Within r2SCAN+rVV10, XeF2 adsorbed on low-cristobalite SiO2(101) with a surface Si–CH3 density of 4.9 nm⁻² (coverage 0.61 per nm², intact) (remark: at best metastable, as a reacted form is lower in r2SCAN+rVV10) is found to have an adsorption-induced deformation energy of the surface of 0.04 eV, an adsorbate contribution to the deformation energy of 0.00 eV, an interaction energy between the distorted adsorbate and distorted surface of -0.34 eV, a dispersion component of the adsorption energy from the nonlocal correlation functional of -0.20 eV, a ΔZPE_ads of 0.01 eV and a highest normal-mode wavenumber of the adsorbate in the harmonic approximation of 536 cm^-1.